GFN1-xTB (tight binding) predicts that 2H-WSSe (space group P63mc, no. 186) (+1% biaxial strain parallel to (0001)) (remark: doubtful: it relaxed to a cell whose proportions differ from the given one's by over 8%) has an energy relative to the unstrained cell of 2.414 meV/atom and a mean in-plane stress, positive in tension of 2.121 GPa.
SCAN gives AlGaB2As4 (space group P-42m) a theoretical smallest direct gap of 0.952 eV.